First-principles data

crystal; space group; system; method; result
HfO₂ (hafnium oxide); Pca2₁, no. 29; Si(Hf) center, charge -1, C1 symmetry; PBEsol at r2SCAN's lattice; mean distance from Si to 3 O neighbours (for the defect's Si) 1.719 Å
monoclinic gallium oxide; -; N(O)-Si(Ga) complex, charge 0, at a 4-fold site of O and a 4-fold site of Ga, Cs symmetry; HSE06 at r2SCAN's lattice; "mean distance from Si to 3 O neighbours (for the defect's Si) 1.669 Å; bond length N-Si (at the defect) 1.710 Å"